| Formula | Space group | Case | Theory | Computed band-gap energy [eV] |
|---|---|---|---|---|
| Fe2CsSiAs | I4mm | - | DFT-PBEsol | 0.00 |
| ordered Ta0.75Nb0.25 | Cmmm | (010)-oriented surface, t_film = 4.7 Å | DFT-PBEsol | 0.00 |